Calculated properties

At the r²SCAN level, Y2MgGeO6 (R3, #146) shows a net magnetic moment of 0.00 μB/atom. At the r²SCAN level, Lu2Mg3O6 (R3m) shows a net magnetic moment of 0.00 μB/atom. At the HSE level, Zn4Ta2O9 (P-3c1, #165) shows a net magnetic moment of 0.00 μB/atom. At the optB86b-vdW level, BiGa3O6F2 (Cmmm) shows a net magnetic moment of 0.00 μB/atom. At the GGA-PBEsol level, 2H delafossite CuAlO2 shows a net magnetic moment of 0.00 μB/atom. At the GGA-PBEsol level, Zn3As2O6 (Pbam, #55) shows a net magnetic moment of 0.00 μB/atom. According to r2SCAN+rVV10, Be2GeSiAs4 (Pc, #7) has a net magnetic moment of 0.00 μB/atom. At the r²SCAN level, Ru2MnSn (I4/mmm, #139) shows a net magnetic moment of 0.00 μB/atom. At the r²SCAN level, Li3Nb4O8 (P-3m1, #164) shows a net magnetic moment of 0.00 μB/atom. At the r²SCAN level, BaSr2Nb6F20 (Cc, #9) shows a net magnetic moment of 0.00 μB/atom. At the HSE level, alpha-LiAlO2 shows a net magnetic moment of 0.00 μB/atom. At the r²SCAN level, Sc6Rh8Pb3 (P3m1, #156) shows a net magnetic moment of 0.00 μB/atom. According to r²SCAN, Ta2RuAu (P4/nmm, #129) has a net magnetic moment of 0.00 μB/atom. According to r²SCAN, Ag2TeO4 (Pbcn, #60) has a net magnetic moment of 0.00 μB/atom. At the GGA-PBEsol level, TaPd4PtAu2Bi (Amm2, #38) shows a net magnetic moment of 0.00 μB/atom. According to r²SCAN, RaGa4O7 (P6_3/m, #176) has a net magnetic moment of 0.00 μB/atom. According to r²SCAN, CoCuBe2 (P4/mmm) has a net magnetic moment of 0.00 μB/atom. According to r²SCAN, inverse trirutile Cr2WO6 (P42/mnm) has a net magnetic moment of 0.00 μB/atom. At the r2SCAN+rVV10 level, BeTe (P4_2/mnm, #136) shows a net magnetic moment of 0.00 μB/atom. According to r2SCAN+U+rVV10, CoTeO3 (R-3, #148) has a net magnetic moment of 0.00 μB/atom. At the r2SCAN+rVV10 level, Li3BiO4 (P4_2/mnm, #136) shows a net magnetic moment of 0.00 μB/atom. According to r²SCAN, Ag2GaAl2C (P-3, #147) has a net magnetic moment of 0.00 μB/atom. According to r2SCANh, Sr16Bi8Sc7RhO48 (P-1, #2) has a net magnetic moment of 0.00 μB/atom. According to r²SCAN, W3Au2C2 (P6_3/mmc, #194) has a net magnetic moment of 0.00 μB/atom.